{"compound": "Si", "system": "complex of substitutional Sn and a monovacancy, charge -1, spin 1/2, about C2h symmetry, nucleus: Si with 4 Si at 2.35 to 2.36 Å, 3.89 Å from the atom with the most spin, mean of 4 alike", "method": "PBEsol on HSE06 geometries", "remark": "sensitive to the k-mesh", "net spin on the atom (in its Voronoi cell) [electrons]": 0.016}
{"compound": "gas-phase reaction [BH2(NH2)]2 → 2 BH2(NH2)", "method": "CCSD(T)//PBE0-D3(BJ)", "remark": "not checked against measurements", "dissociation enthalpy at 298 K [kJ/mol]": 66.3}
{"compound": "orthorhombic Sc3P", "space_group": "Pnma, orthorhombic", "system": "r2SCAN-relaxed structure, c < a < b", "method": "DFT (PBEsol)", "ballistic conductance per area (across the (111) plane) [×10¹⁵ S/m²]": 0.159}
{"compound": "Sb filling a single Rh vacancy 0.8 Å beneath the MnP-type RhSi(011) surface with Si termination", "system": "unit cell with b < a < c, Sb leaves the site during geometry optimization", "method": "rev-vdW-DF2", "remark": "this method missed its lab check on pure metals", "substitution energy (Sb taken from gaseous SbH3 minus 3/2 H2, Rh returned to solid Rh) [eV]": 0.01}
{"compound": "wurtzite ZnO doped with 8.33% Be on the cation sites", "system": "(0001) growth plane, +1% biaxial strain, disorder represented by a single quasi-random Zn44Be4O48 supercell", "method": "r2SCAN+rVV10", "remark": "not checked against measurements", "electromechanical coupling kt² [%]": 10.0}
{"compound": "gaseous BMe2(NH2)", "system": "name: aminodimethylborane", "method": "ωB97M-V//ωB97X-D3(BJ)", "remark": "not checked against measurements", "adiabatic ionization energy [eV]": 9.65}
{"compound": "elementary step CH3C(CH)CHC(C)CH2* + * → CH3C(C)CHC(C)CH2* + H* on Ru(10-15)", "method": "r2SCAN+rVV10//rev-vdW-DF2", "remark": "the same calculation in rev-vdW-DF2 missed its lab check", "activation barrier from the adsorbed reactant [eV]": 0.63}
{"compound": "YAl", "space_group": "Cmcm", "system": "randomly placed Y atoms on Al sites, 6.2 per 100 lattice sites, or 12% of the Al sites", "method": "DFT (PBEsol)", "remark": "even the perfect host changes shape in PBEsol, so it may not keep this structure; a cell changed shape, which a film might not allow", "root-mean-square displacement of the atoms from their lattice sites [Å]": 0.29, "largest principal strain against the perfect crystal at equal volume (in any cell, uncertain by up to 2 points) [%]": 13.1}